First-principles data

r²SCAN-D4//ωB97X-D3(BJ) run on the gas-phase dissociative electron attachment e⁻ + La(NH2)2 → La(NH2)⁻ + NH2 (remark: not checked against measurements) finished: thermochemical threshold at 0 K = 3.20 eV
B2GP-PLYP-D3(BJ)//ωB97X-D3(BJ) run on the gas-phase dissociative ionization e⁻ + CHF2OCH3 → CH3OCHF⁺ + F + 2 e⁻, parent molecule: difluoromethyl methyl ether (remark: this method's mean absolute error is over its lab check's limit) finished: thermochemical threshold at 0 K = 12.03 eV
r²SCAN-D4//ωB97X-D3(BJ) run on gas-phase ion-pair formation e⁻ + BMe(OEt) → BMe⁺ + OEt⁻ + e⁻ (remark: not checked against measurements) finished: thermochemical threshold at 0 K = 11.71 eV
B2GP-PLYP-D3(BJ)//ωB97X-D3(BJ) run on the gas-phase dissociative ionization e⁻ + MoO2Cl2(SMe2) → MoO2Cl2⁺ + Me2S + 2 e⁻ (remark: not checked against measurements) finished: thermochemical threshold at 0 K = 12.65 eV
B2GP-PLYP-D3(BJ)//ωB97X-D3(BJ) run on gas-phase ion-pair formation e⁻ + GeCl2(NMe2) → GeCl2⁻ + NMe2⁺ + e⁻ (remark: not checked against measurements; a ground state's spin is unsure; the ion is taken intact, though it has a lower isomer) finished: thermochemical threshold at 0 K = 8.70 eV
B2GP-PLYP-D3(BJ)//ωB97X-D3(BJ) run on gas-phase dissociative ionization e⁻ + CdMe2 → CdMe⁺ + CH3 + 2 e⁻ (remark: not checked against measurements) finished: thermochemical threshold at 0 K = 9.61 eV
ωB97M-V//ωB97X-D3(BJ) run on gas-phase dissociative electron attachment e⁻ + SiMeI2 → SiMeI + I⁻ (remark: not checked against measurements) finished: thermochemical threshold at 0 K = -1.17 eV
PBE0-D3(BJ)//ωB97X-D3(BJ) run on the gas-phase dissociative ionization e⁻ + CH2FCN → CH2FC + N⁺ + 2 e⁻, parent molecule: fluoroacetonitrile finished: thermochemical threshold at 0 K = 23.58 eV
ωB97M-V//ωB97X-D3(BJ) run on gas-phase DEA pathway from Cd(OH)2 to the fragment anion OH⁻ and its neutral counterpart Cd(OH) (remark: not checked against measurements) finished: thermochemical threshold at 0 K = 1.82 eV
B2GP-PLYP-D3(BJ)//ωB97X-D3(BJ) run on the gas-phase dissociative electron attachment e⁻ + Ta(NEt)I3 → TaI3⁻ + NEt (remark: not checked against measurements; the double hybrid and the other functionals disagree) finished: thermochemical threshold at 0 K = 4.95 eV
r²SCAN-D4//ωB97X-D3(BJ) run on the gas-phase dissociative ionization e⁻ + Al(SiCl3)Cl2 → Al(SiCl3)Cl + Cl⁺ + 2 e⁻ (remark: not checked against measurements) finished: thermochemical threshold at 0 K = 17.88 eV
ωB97M-V//ωB97X-D3(BJ) run on dissociative electron ionisation of isolated LaCl3(PH3) (products: LaCl3, PH3⁺, 2 e⁻) (remark: not checked against measurements) finished: thermochemical threshold at 0 K = 10.48 eV